DFT results

orthorhombic LaBi2 (No. 64) by PET-MAD-S 1.6 (machine-learned potential) -> volume per atom 33 A^3/atom
hexagonal caesium magnesium chloride (No. 194), +1% (0001) biaxial strain by PET-MAD-S 1.6+D3(BJ) (machine-learned potential) -> volume per atom 28 A^3/atom